First-principles data

tetragonal Pb4GeSe5 (100) (space group #79) (9.5 Å film) was studied in PBEsol, where its electron affinity equals 3.71 eV. trigonal ZnBeTe2 (11-20) (space group #156) (8.2 Å film) was studied in PBEsol+D3(BJ), where its electron affinity equals 3.33 eV. trigonal Bi2CaO6 (11-20) (space group #162) (8.3 Å film) was studied in LDA, where its electron affinity equals 6.58 eV. Within PBEsol, orthorhombic CuSrS2 (001) (space group #63) (9.0 Å film) is found to have an electron affinity of 3.93 eV. Within HSE06, monoclinic ZnCaAs (010) (space group #12) (12.6 Å film) is found to have an electron affinity of 2.59 eV. Within HSE06, hexagonal SnCsSb (11-20) (space group #186) (4.5 Å film) is found to have an electron affinity of 1.82 eV. A two-dimensional (2D) nanosheet of monoclinic CdGeBr4 (space group #12) (1 layer) was studied in rev-vdW-DF2, where its electron affinity equals 4.08 eV. Within PBEsol, the (110) surface of Sr2MgBi2 (space group Cmc21) (14.1 Å film) is found to have an electron affinity of 2.58 eV. Within r2SCAN, perovskite VYO3 (100) (space group #62) (5.6 Å film) is found to have an electron affinity of 2.92 eV. A sheet of PdN2O6 was studied in PBEsol, where its electron affinity equals 5.28 eV. Within r2SCAN, a two-dimensional (2D) nanosheet of Sr2SeBr2 is found to have an electron affinity of 3.03 eV. The (11-20) surface of KICl2 (space group P63/mmc) (10.0 Å film) was studied in r2SCAN, where its electron affinity equals 3.75 eV.